Simulation summary

[r2SCAN] rhombohedral Ca3Y5Se8 in R-3m: cell volume per atom = 24 Å³ per atom
[r2SCAN] tetragonal Ca8AsP5 in I-4: cell volume per atom = 24 Å³ per atom
[r2SCAN] monoclinic Ba2SrPuO6 in P2_1/c: cell volume per atom = 17 Å³ per atom
[r2SCAN] LuU2N2Se3 in I4/mmm: cell volume per atom = 21 Å³ per atom